{"compound": "ordered Mg₀.₅Zn₀.₅Te₀.₅Se₀.₅", "space_group": "R3m, #160", "method": "DD-r²SCANH with spin-orbit coupling", "excess of the smallest direct bandgap over the fundamental bandgap at the DD-r2SCANH level [eV]": 0.00}
{"compound": "ZnGa₂S₄", "space_group": "Fd3̄m, #227", "method": "r²SCAN", "volume [Å³/atom]": 18.6}
{"compound": "Li2CdSiTe3Se", "space_group": "Cm", "system": "(110) surface, against: water", "method": "HSE06, as a correction to r²SCAN+rVV10", "remark": "from the mean of two faces 0.6 eV apart; about 0.8 eV more on a face of like energy; a learned potential puts a cut that couldn't be used 0.05 J/m² lower", "HSE06 ionization potential [eV]": 5.64, "EA (HSE06) [eV]": 3.47}
{"compound": "AcS", "space_group": "Fm3̄m, #225", "system": "nonmagnetic calculation", "method": "r²SCAN", "E_f [eV/atom]": -2.30}
{"compound": "LiFeO₂", "space_group": "P6₃mc, #186", "method": "HSE", "calculated Eg^dir [eV]": 3.79, "ρ_calc [g/cm3]": 4.01, "energy relative to the most stable decomposition products [meV per atom]": 55, "experiment": "LiFeO2 (cubic, Fm-3m): density = 4.368 g/cm³ (single crystal)"}
{"compound": "PbCu6O8", "space_group": "Fm-3m", "method": "r²SCAN+U", "volume [Å³/atom]": 13.2}
{"compound": "BaBi₂Te₄", "space_group": "Pnma, #62", "system": "(101)-oriented surface", "method": "r²SCAN+rVV10", "γ_surf [J/m2]": 0.47}
{"compound": "MoAlSi", "space_group": "I4mm, #107", "system": "(001)-oriented surface", "method": "the study of adsorption in HSE06+D4 (starting from r²SCAN's structures)", "ΔE_H* (HSE06+D4) [eV]": -0.88, "ΔE_N* (HSE06+D4) [eV]": -1.46, "hydrogen adsorption energy minus nitrogen adsorption energy using HSE06 with the D4 dispersion correction [eV]": 0.58}